r2SCAN+rVV10 predicts that an In atom (bonded to 3 C, and to O of the surface) of intact adsorbed InMe3 on clean m-HfO2(-111) (adsorbate coverage of 0.76 per nm²) has a minimum In–C bond length of 2.16 Å, a largest bonded In–C distance of 2.31 Å, an adsorbate–surface In–O bond length of 2.16 Å and a height z (z = 0 at the top heavy atom of the adsorbate-free surface) of 2.0 Å. scalar-relativistic ωB97M-V gives the isolated neutral Ne–Hf diatomic system (zero of energy at infinitely separated atoms, lowest electronic state obtained) (remark: not checked against measurements; lacks spin-orbit coupling, which matters here) an interatomic potential at 2.4 Å of 0.432 eV, an interatomic potential at 2.6 Å of 0.273 eV, an interatomic potential at 2.8 Å of 0.170 eV, an interatomic potential at 3 Å of 0.097 eV and an interatomic potential at 3.25 Å of 0.043 eV. transition-state theory on ωB97M-V//r2SCAN+rVV10 gives H2 adsorbed on a full inhibitor layer of 1,2,4-triazole (bound by triazole + OH* → C2H2N3* + H2O; 2.7 per nm²) on amorphous Al2O3 with 7.2 OH per nm² (1.11 nm² cell, gas at 10 Pa) (remark: r2SCAN+rVV10 missed its lab check on layers' densities and losses; one patch of a glass that a learned potential made; the slab has a lower form) a lg θ_eq for molecular adsorption at 250 °C, with no reactions considered of -8.9. RPBE on r2SCAN geometries gives Na diffusion via vacancies in hexagonal Ru (#194) (substitutional on the Ru site, paired with V_Ru) (remark: not checked against measurements) a 3D migration barrier of 2.05 eV, a highest transition-state energy among the impurity hops, referenced to the ground-state impurity–vacancy complex of 0.38 eV and an E_b(solute–vacancy), with E_b > 0 for attraction of 0.50 eV. HSE06 on r2SCAN geometries predicts that an O atom (bonded to 1 In and 2 Ga; 1.64 Å from the defect) at interstitial H (charge +1; as a hydroxyl; nearest metals Ga at 2.3 Å, Ga at 2.3 Å, Ga at 2.5 Å, Ga at 2.9 Å and In at 3.2 Å) in amorphous indium gallium oxide with an atomic In:Ga ratio of 1:1 (remark: such values missed their lab check; a learned potential made the glass) has a ¹⁷O C_Q of -4.92 MHz. scalar-relativistic r2SCAN predicts that the isolated neutral Fe–Cs diatomic system (lowest unrestricted SCF solution located) has a number of excess majority-spin electrons at a distance of 1.3 Å of 1, a number of excess majority-spin electrons at a distance of 1.4 Å of 1, a number of excess majority-spin electrons at a distance of 1.5 Å of 1, a number of excess majority-spin electrons at a distance of 1.6 Å of 1, a number of excess majority-spin electrons at a distance of 1.8 Å of 1 and a number of excess majority-spin electrons at a distance of 2 Å of 3. HISS predicts that N on O's site in amorphous InGaZnO4 of low density (4.75 g/cm³) (at an O site originally bonded to Ga at 1.86 Å, Ga at 1.89 Å, In at 2.23 Å) (remark: a learned potential made the glass; not checked against measurements, and a related check on crystals missed; a single hole may be bound too weakly; one site in one model; includes a lasting rearrangement of the glass) has a (1+/0) CTL below the CBM of 1.18 eV and a (1+/0) CTL above the VBM of 2.42 eV. rev-vdW-DF2 gives the (221) facet of cubic NiSi2 (#225) (outer planes as cut: Ni/Si2/Ni/Si2 at depths of 0.0/0.5/0.9/1.4 Å) (remark: not checked against measurements) a work function φ of 4.86 eV. Experiment gives NiSi2 (Fm-3m) a work function of 5.03 eV. r2SCAN ΔSCF predicts that a Pt atom (bonded to 12 Pt at 2.74 to 2.83 Å; 4.6 Å into the electrode from the electrode's outer plane) in a stack of amorphous ZrO2 film between (111)-oriented platinum electrodes (remark: atoms' shifts narrowly missed their lab check; one small model of the interface) has a Pt 4f chemical shift from the mean binding energy in the electrode interior of 0.01 eV. r2SCAN-D4//ωB97X-D3(BJ) gives the gas-phase dissociative electron attachment e⁻ + NbF5 → NbF4⁻ + F (remark: not checked against measurements) a thermochemical threshold at 0 K of 4.19 eV. optB88-vdW//rev-vdW-DF2 predicts that the surface reaction Ta(CH3)2(NH2)Cl2* → Ta(CH3)(NH2)Cl2* + CH3* on the N termination of ε-phase TaN(10-11) (remark: the same calculation in rev-vdW-DF2 missed its lab check) has an E_TS − E_IS, with the adsorbed reactant as initial state of 0.35 eV. ωB97M-V//ωB97X-D3(BJ) predicts that the gas-phase dissociative electron attachment e⁻ + AlMe2(dmae) → AlMe2⁻ + dmae (dmae: 2-dimethylaminoethoxo) (remark: not checked against measurements) has a thermochemical threshold at 0 K of 5.03 eV. RPBE on rescaled r2SCAN geometries (VASP) predicts that germanium replacing aluminum at the intrinsic stacking fault on the (111) plane in cubic Al (#225) (remark: not checked against measurements) has a ΔE_seg (site adjacent to the fault plane, nearest position, negative = segregation favored) of -0.063 eV. ωB97M-V/C-PCM//B3LYP-D4 gives Si–Si bond breaking by HCl attack on SiH(SiH3)2-SiH3 in water (cluster model for Si) (microsolvated by 3 additional H2O, c(preassociated etchant) = 1 mol/L, direct path without an adduct) (remark: this method missed its lab check) a ΔG of the reactant complex vs. separated reactants (25 °C) of 35.4 kJ/mol, a Gibbs energy of the transition state relative to the separated reactants (Si-Cl forms, Si-Si breaks and H transfer, 25 °C) of 147.6 kJ/mol and a Gibbs energy ΔG of the post-reactive complex relative to the reactants at infinite separation (25 °C) of -26.9 kJ/mol. r2SCAN-D4/SMD//B3LYP-D4 predicts that HF-facilitated water attack on cluster-modeled SiO2 (Si(OSiH3)2(OH)-OSiH3) with Si-O bond rupture in an aqueous medium (3 additional explicit water molecules, 1 M etchant, associative pathway, not the lowest path found) (remark: this method missed its lab check) has an effective activation Gibbs energy at 25 °C (maximum rise above the lowest preceding minimum, reactants included) of 76.7 kJ/mol. r2SCAN-D4//ωB97X-D3(BJ) predicts that gaseous NbMe⁻ (quartet, anion of: methylniobium) (remark: a ground state's spin is unsure) has a relative electronic energy of the sextet (quartet = 0) of -0.17 eV. r2SCAN+rVV10 gives the reaction OH* + iPrOH → OiPr* + H2O (iPrOH = isopropanol) on methylated amorphous SiO2 (a model of SiOCH), with 2.8 Si-CH3 and 1.4 OH per nm² (1.45 nm² cell) (remark: one patch of a glass that a learned potential made; the slab may have a lower form) a final-state (FS) bond length of the new Si–O bond of 1.61 Å. r²SCAN gives Sn-doped GaN (P63mc, 6.25% of Ga sites substituted, 2.7×10²¹ cm⁻³) (neutral dopants on a regular lattice, r2SCAN cell of the dopant-free crystal, SOC off) (remark: the same calculation in HSE06 missed its lab check) a Burstein–Moss shift of the undoped host at the same electron concentration in the rigid-band approximation of 2.209 eV, an optical effective mass of the undoped host in the rigid-band approximation at the same electron concentration of 0.638 m_0 and an unscreened Drude plasma frequency of the pure host with equivalent rigid-band electron doping of 2.44 eV. PBE0-D3(BJ)//ωB97X-D3(BJ) predicts that the gas-phase dissociative electron attachment e⁻ + W(O)Me → WO⁻ + CH3 (remark: not checked against measurements) has a thermochemical threshold at 0 K of 1.87 eV. PBEsol on r2SCAN+rVV10 geometries predicts that a freestanding Hf0.5Zr0.5O2 membrane with (100) faces and 8 cation layers, derived from the tetragonal P42/nmc polymorph (hkl for a 3.6 × 3.6 × 5.2 Å cell, Hf/Zr planes alternating, 3 × (O → 2 F) per face per 37 Å²) (remark: not checked against measurements; it may have no barrier to the lower form; rough, as the bare film leaves this phase; only metastable) has a formation energy of the F-substituted slab from the clean slab and HF with loss of H2O, per O replaced by 2 F (negative if favourable) of -1.497 eV. HSE predicts that an O atom (bonded to 2 Al at 1.76 to 1.78 Å with an angle of 126°; 1.0 Å into the amorphous Al2O3 from the interface) in a stack of amorphous Al2O3 on β-Ga2O3(-201) (remark: one small model of the interface; the glass has partly ordered) has a ground-state IAO charge of O of -0.90 e. ωB97M-V/C-PCM//B3LYP-D4 predicts that the aqueous cleavage of the Si-O bond of SiF3-OSi(OH)3 (a cluster model of SiO2) by water (helped by NH4⁺) (microsolvated by 3 extra waters, 1 mol/L etchant, associative route) (remark: this method missed its lab check) has a Gibbs energy ΔG at 25 °C of the third intermediate (an adduct) referenced to infinitely separated reactants of 37.7 kJ/mol, a TS4 Gibbs energy ΔG referenced to the separate reactants at 25 °C (Si–O bond rupture) of 48.6 kJ/mol and a Gibbs energy ΔG of the post-reactive complex relative to the reactants at infinite separation (25 °C) of 38.0 kJ/mol. LDA gives wurtzite AlN alloyed with B at 4.17% of the cation sites ((0001) film, +2% biaxial strain, Al46B2N48 SQS cell, homogeneous polarization switching via the h-BN-like structure) a P_sp (half the switching charge along c) of 128.1 μC/cm². harmonic transition-state theory on r2SCAN+rVV10//rev-vdW-DF2 predicts that OCHC(O)O* → CHC(O)O* + O* on Cu(111) (remark: the same calculation in rev-vdW-DF2 missed its lab check on barriers) has a 200 °C forward rate constant, log10(k/s⁻¹) of -5.0, a 300 °C forward rate constant, log10(k/s⁻¹) of -2.1, a 400 °C forward rate constant, log10(k/s⁻¹) of 0.0 and a log10 of the reverse rate coefficient in s⁻¹ per surface site at 300 °C, for unit coverages of the reacting species of 3.5.